Calculated properties

formula, symmetry, system, method, remark, result, experimental value
pyrite-type GeN2, -, -, MS2, -, conduction-band effective mass 0.52 mₑ, -
Ga2Al2N3As, Cm, -, DFT-PBEsol, -, enthalpy of formation -0.58 eV per atom, -
TaP2, P6/mmm, -, DFT (LDA), -, enthalpy of formation 0.13 eV per atom, -
LaAu2PdGa2, P-3m1, -, DFT-r2SCAN, -, theoretical bandgap energy 0.00 eV, -
CoRhCl6, R-3, -, DFT-HSE06, -, theoretical bandgap energy 0.00 eV, -
Li4CrFe3O8, P2/m, under biaxial strain of -0.8% in the (001) plane, DFT-r2SCAN, -, maximum spin magnetic moment on a single atom 4.104 μB; strain-induced change in total energy 1.572 meV/atom; ⟨σ∥⟩ (tension positive) -3.218 GPa, -
Na2InNiF8, P2/m, -, MS1, doubtful: it includes the strain energy of another functional's geometry, enthalpy of formation -2.39 eV per atom, -
Na2ThF6, Immm, -, DFT-PBEsol, -, enthalpy of formation -3.54 eV per atom, -
CsIH6, R-3m, -, rSCAN, -, enthalpy of formation 0.69 eV per atom, -
Pb2CuWO6, C2/m, -, OFR2, -, net spin moment 0.10 μB per atom, -
AgAlSnSe4, I-4, -, DFT-HSE06, -, theoretical bandgap energy 2.18 eV, AgAlSnSe4 (tetragonal): band gap 1.85 eV
CuAu-ordered CuInS2, P-4m2, -, GW (G₀W₀@HSE06), -, theoretical bandgap energy 1.00 eV, CuInS2 (I-42d): band gap 1.57 eV